DFT results

1. HfTiSi2 (R-3m): DFT-PBEsol (remark: doubtful) electronic density of states near the Fermi level (within about 0.2 eV) 0.178 states/eV per atom
2. MoP2 (Cmc2_1), (010) slab, thickness t = 5.6 Å: MACE-MPA-0 (machine-learned potential) surface energy 1.2 J/m^2
3. Sc2OSSe (P63mc): DFT-PBEsol lowest zone-center optical phonon frequency (negative if imaginary) 44.15 1/cm
4. Ga2AlAs3 (Imm2), (010) slab, thickness t = 18.1 Å: PBE+D3 (remark: doubtful: it includes the strain energy of another functional's geometry) surface energy 0.8 J/m^2
5. maslovite (PtBiTe), W at the Bi position (W_{Bi}), x_W = 25%: r2SCAN+rVV10 electronic density of states near the Fermi level (within about 0.4 eV) 0.623 states/eV per atom
6. Nb3NiZn (I4mm): DFT-PBE formation energy -0.1 eV per atom
7. rhombohedral Bi2Se3 (R-3m), ultrathin sheet, number of layers: 2: DFT (LDA) electron effective mass 0.09 m_e
8. sinoite (Si2N2O): r2SCAN+rVV10 formation energy -1.9 eV per atom [lab value: formation enthalpy = -925 kJ/mol (sinoite, 298.15 K)]
9. ordered Si0.5Ge0.25Sn0.25 (P3m1): DFT-r2SCAN (remark: doubtful) electronic density of states near the Fermi level (within about 0.2 eV) 0.018 states/eV per atom
10. HfO2, film, in (001) orientation,, thickness: approx. 8 Å: DFT-PBE calculated band gap 3.2 eV
11. zinc-blende InP, neutral In vacancy defect (v_{In}), P-rich limit, 32-atom supercell: DFT-PBE E_form 3.8 eV
12. InGaAl10As12 (Amm2): HSE06+D3(BJ)-ATM (remark: doubtful: it includes the strain energy of another functional's geometry) E_mix (ref. GaAl5As6 and InAl5As6, both Pmm2) 0.584 meV atom⁻¹